{"compound": "Rh2As", "space_group": "Fm-3m", "system": "(331) surface", "method": "r2SCAN+rVV10", "surface energy per unit area [J/m2]": 2.01}
{"compound": "RbNaIn2O4", "space_group": "R-3m", "method": "HSE06", "calculated E_g^dir [eV]": 3.67, "bandgap calculated with spin–orbit coupling (SOC) [eV]": 3.65}
{"compound": "PtMo2O8", "space_group": "P2/c", "system": "N on O's site", "method": "the study of a defect (r2SCAN+rVV10, against HSE06's band edges)", "formation energy of the defect with the Fermi level at mid-gap, under growth conditions that favour it [eV]": 2.90}
{"compound": "Pt2ZnAl", "space_group": "P4/mmm", "method": "r²SCAN", "bulk modulus B [GPa]": 198}
{"compound": "AlO4V2", "space_group": "R3m, no. 160", "method": "r²SCAN", "volumetric mass density [g/cm3]": 4.55, "decomposition energy (negative if stable) [meV atom⁻¹]": 67, "cohesive energy [eV per atom]": 6.24}
{"compound": "F7K3Si", "space_group": "P4/mbm, no. 127", "method": "r²SCAN", "average volume per atom [Å3/atom]": 14.6}
{"compound": "GaH2TcTh(001) surface", "space_group": "Cmcm, no. 63", "method": "r²SCAN", "surface energy per unit area [J/m2]": 1.40}
{"compound": "MoO6Ra2Ta", "space_group": "Fm-3m, no. 225", "method": "r2SCAN+U", "average volume per atom [Å3/atom]": 14.4}